crystal	case	theory	remark	Et − Ev (+1/-1), Si0.75Ge0.25 [eV]
normal Si–Si bond plus one extra H atom near the interface of SiO2 with Si0.75Ge0.25(001) pseudomorphically strained to Si	d_int = 1.6 Å (in Si0.75Ge0.25, from interface #1)	HISS	one site in one model; its depth differs with its charge; the same calculation in HSE06 missed its lab check	0.82